C6H3F3 (space group C2/c, monoclinic), 3 GPa; r²SCAN+D3(BJ) (remark: without LO-TO splitting); highest phonon wavenumber at q = 0 (without LO–TO splitting): 3283 cm-1
CoCuNi4Al8 (space group P2/m, monoclinic); MACE-MPA-0 (machine-learned potential) (remark: without LO-TO splitting); highest phonon wavenumber at q = 0 (without LO–TO splitting): 351 cm-1
Sc2TaC2 (space group C2/c, monoclinic); HSE06 (remark: without LO-TO splitting); highest phonon wavenumber at q = 0 (without LO–TO splitting): 718 cm-1
Mo5Ni6Al (space group Immm, orthorhombic); r2SCAN (remark: without LO-TO splitting); highest phonon wavenumber at q = 0 (without LO–TO splitting): 337 cm-1